aluminium arsenide (AlAs), O–H complex (O_As–H_i), most stable configuration of each charge state
functional: r²SCAN
remark: one charge would lose its carrier to a band; not checked against measurements
ε(0/+2) − E_v: -0.11 eV
pressure coefficient of the energy separation from the VBM up to the (+2/0) level: -78 meV/GPa
∂(E_CBM − ε(+2/0))/∂P: 58 meV/GPa